Calculated properties

Ru in P6_3/mmc, #194, interstitial O paired with Cl sitting off-centre in the Ru vacancy, 96-atom host supercell | r2SCAN meta-GGA | Cl–O distance in the lowest-energy configuration found: 2.18 Å